First-principles data

HSEsol run on ordered KO3Br0.5Cl0.5 (R3m), neutral point defect V_K (site 1 of 2), periodic cell with 70 atoms (remark: doubtful) finished: total spin moment ms of the cell = 1 μ_B
DFT (PBEsol) run on ordered Ga0.25Al0.75N (P-42m), neutral point defect V_Ga, (001)-oriented, in-plane biaxial strain of -3%, supercell size 32 atoms finished: total spin moment ms of the cell = 3 μ_B, largest local spin magnetic moment μ_spin = 0.420 μ_B
rSCAN run on Ge3N4 (I-43d), neutral point defect V_Ge, periodic cell with 28 atoms finished: total spin moment ms of the cell = 4 μ_B, largest local spin magnetic moment μ_spin = 0.558 μ_B
DFT (LDA) run on ordered InP0.5As0.5 (R3m), neutral point defect V_In (next to 1 As and 3 P), periodic cell with 28 atoms (remark: doubtful: the moment doesn't fit the electron count, so bands are partly filled on this k-mesh) finished: total spin moment ms of the cell = 1.619 μ_B, largest local spin magnetic moment μ_spin = 0.274 μ_B
optB88-vdW run on beta-Si3N4 (P63/m), neutral N vacancy (site 1 of 2), 42-atom cell finished: total spin moment ms of the cell = 1 μ_B, largest local spin magnetic moment μ_spin = 0.203 μ_B
DFT (r2SCAN) run on YSc2In2N5 (C2/m), neutral point defect V_N (next to 3 In, 1 Sc and 2 Y), periodic cell with 30 atoms (remark: doubtful) finished: total spin moment ms of the cell = 0.997 μ_B
DFT (PBEsol) run on In5BN4P2 (P3m1), neutral point defect In_P (3-fold site), periodic cell with 36 atoms (remark: doubtful) finished: total spin moment ms of the cell = 0.274 μ_B, largest local spin magnetic moment μ_spin = 0.041 μ_B
DFT (LDA) run on MgZn3O4 (I222), N substituting for O, under -1.5% of biaxial strain in the (100) plane, 1 in 16 finished: total spin moment ms of the cell = 1 μ_B, largest local spin magnetic moment μ_spin = 0.494 μ_B
DFT (PBE) run on WSeTe (P6_3mc), substitutional vanadium impurity at the W site, -1.5% biaxial strain in the (0001) plane, 1/8 doping (remark: doubtful: the moment doesn't fit the electron count, so bands are partly filled on this k-mesh) finished: total spin moment ms of the cell = 0.540 μ_B, largest local spin magnetic moment μ_spin = 0.342 μ_B
DFT (PBEsol) run on BaTiO3 (Amm2), neutral Ti vacancy, under -1.6% of biaxial strain in the (001) plane, 30-atom cell finished: total spin moment ms of the cell = 3.995 μ_B, largest local spin magnetic moment μ_spin = 0.390 μ_B
DFT (PBEsol) run on CaMn2Sb2 (P-3m1), Pb substituting for Sb, 1 in 12 (remark: doubtful) finished: total spin moment ms of the cell = 0.254 μ_B, largest local spin magnetic moment μ_spin = 4.180 μ_B
DFT (LDA) run on AlAs (I-4m2), neutral point defect V_Al, (001)-oriented, in-plane biaxial strain of +1.5%, supercell size 32 atoms (remark: doubtful: the moment doesn't fit the electron count, so bands are partly filled on this k-mesh) finished: total spin moment ms of the cell = 1.67 μ_B, largest local spin magnetic moment μ_spin = 0.299 μ_B
DFT (PBE) run on orthorhombic BaSi2 (Pnma), neutral point defect V_Ba (9-fold site), periodic cell with 24 atoms (remark: doubtful) finished: total spin moment ms of the cell = 0.163 μ_B, largest local spin magnetic moment μ_spin = 0.013 μ_B
DFT (PBEsol) run on ordered Sn1.5Si1.5N4 (Pm), point defect Al_Si (site 2 of 3), substitution level 1/6 (remark: doubtful: the moment doesn't fit the electron count, so bands are partly filled on this k-mesh) finished: total spin moment ms of the cell = 0.788 μ_B, largest local spin magnetic moment μ_spin = 0.097 μ_B
DFT (PBE) run on InAlS3 (R-3), Cd substituting for In, 12.5% Cd (remark: doubtful: the moment doesn't fit the electron count, so bands are partly filled on this k-mesh) finished: total spin moment ms of the cell = 0.782 μ_B, largest local spin magnetic moment μ_spin = 0.046 μ_B
HSE06+D3(BJ)-ATM run on ordered InP0.4As0.2Sb0.4 (Cm), neutral point defect V_In (next to 1 As and 3 Sb), periodic cell with 30 atoms (remark: doubtful) finished: total spin moment ms of the cell = 0.500 μ_B, largest local spin magnetic moment μ_spin = 0.068 μ_B
DFT (LDA) run on ordered Sc0.5In0.5N (P4/mmm), neutral point defect V_Sc, periodic cell with 32 atoms (remark: doubtful: the moment doesn't fit the electron count, so bands are partly filled on this k-mesh) finished: total spin moment ms of the cell = 0.534 μ_B, largest local spin magnetic moment μ_spin = 0.117 μ_B
DFT (PBEsol) run on Ba2SrTi3O9 (Pm), neutral O vacancy (site 1 of 9), 30-atom cell (remark: doubtful) finished: total spin moment ms of the cell = 0.000 μ_B
DFT (r2SCAN) run on SnSi5C6 (P3m1), neutral point defect Si_i, periodic cell with 48 atoms finished: total spin moment ms of the cell = 1.996 μ_B, largest local spin magnetic moment μ_spin = 0.475 μ_B
DFT (PBE) run on ordered Ge0.5Si0.5O2 (Cmmm), point defect Bi_Ge, substitution level 1/4 (remark: doubtful) finished: total spin moment ms of the cell = 0.376 μ_B, largest local spin magnetic moment μ_spin = 0.055 μ_B
DFT (r2SCAN) run on M'-YTaO4, point defect N_O (3-fold site), doped with 3.12% nitrogen finished: total spin moment ms of the cell = 1 μ_B, largest local spin magnetic moment μ_spin = 0.592 μ_B
DFT (PBE) run on α-PbO (P4/nmm), neutral Li interstitial, 32-atom cell (remark: doubtful) finished: total spin moment ms of the cell = 0.000 μ_B, largest local spin magnetic moment μ_spin = 0.000 μ_B
PBE+D3(BJ) run on Mg2GeSiO6 (R3), neutral Mg vacancy (site 1 of 2), 40-atom cell finished: total spin moment ms of the cell = 2 μ_B, largest local spin magnetic moment μ_spin = 0.246 μ_B
LAK run on LiInSnO4 (Pmc2_1), neutral point defect V_In, periodic cell with 28 atoms finished: total spin moment ms of the cell = 3 μ_B, largest local spin magnetic moment μ_spin = 0.544 μ_B
PBEsol+D3(BJ) run on KBiF6 (Ia-3), neutral point defect V_K, periodic cell with 32 atoms finished: total spin moment ms of the cell = 0.997 μ_B, largest local spin magnetic moment μ_spin = 0.106 μ_B
DFT (PBEsol) run on Li7TaO6 (R3), N substituting for O (6-fold site), 8.33% N finished: total spin moment ms of the cell = 1 μ_B, largest local spin magnetic moment μ_spin = 0.497 μ_B
PBE+D3(BJ) run on In4TeSe2S (P3m1), neutral In vacancy (site 3 of 4), 32-atom cell (remark: doubtful: the moment doesn't fit the electron count, so bands are partly filled on this k-mesh) finished: total spin moment ms of the cell = 0.585 μ_B, largest local spin magnetic moment μ_spin = 0.040 μ_B
DFT (r2SCAN) run on HfZrTi2O8 (P2), Ta substituting for Ti (site 2 of 2), 1 in 4 finished: total spin moment ms of the cell = 1 μ_B, largest local spin magnetic moment μ_spin = 0.376 μ_B
DFT (PBEsol) run on half-Heusler NbFeSb, neutral point defect Fe_i, periodic cell with 24 atoms (remark: doubtful: the moment doesn't fit the electron count, so bands are partly filled on this k-mesh) finished: total spin moment ms of the cell = 1.849 μ_B, largest local spin magnetic moment μ_spin = 1.689 μ_B
DFT (PBE) run on SnSiO4 (I41/amd), neutral Sn vacancy, 36-atom cell (remark: doubtful: the moment doesn't fit the electron count, so bands are partly filled on this k-mesh) finished: total spin moment ms of the cell = 1.745 μ_B, largest local spin magnetic moment μ_spin = 0.241 μ_B
DFT (r2SCAN) run on ordered Hf0.5Zr0.5GeO4 (I-4), point defect Al_Ge (site 2 of 2), substitution level 1/4 finished: total spin moment ms of the cell = 1 μ_B, largest local spin magnetic moment μ_spin = 0.117 μ_B
DFT (LDA) run on WSSe (P-6m2), neutral point defect W_S, periodic cell with 24 atoms (remark: doubtful: the moment doesn't fit the electron count, so bands are partly filled on this k-mesh) finished: total spin moment ms of the cell = 1.629 μ_B, largest local spin magnetic moment μ_spin = 0.847 μ_B